r2SCAN ΔSCF on HSE06 geometries run on simulation model 2 of a non-crystalline HfO₂ layer over non-crystalline SiO₂, Hf atom (bonded to 6 O at 2.00 to 2.47 Å; 3.4 Å into the amorphous HfO2 from the interface) in a stack (remark: atoms' shifts narrowly missed their lab check; one small model of the interface; the frozen core made Hf's shifts 21% too large in test molecules) finished: Hf 4f binding energy shift relative to the average inside the amorphous HfO₂ = 0.46 eV
PBEsol ΔSCF on r2SCAN geometries run on monoclinic HfO2 (P21/c), Br on O's site, charge +1, on the O site with 3 Hf at 2.04 to 2.14 Å, atom: Hf with 6 O at 2.03 to 2.23 Å and 1 Br at 2.69 Å, 2.7 Å from the defect (remark: such values missed their lab check, which had only other elements; the frozen core may make Hf's shifts 10 to 20% too large) finished: ΔEB(Hf 4f) relative to the perfect crystal = 0.36 eV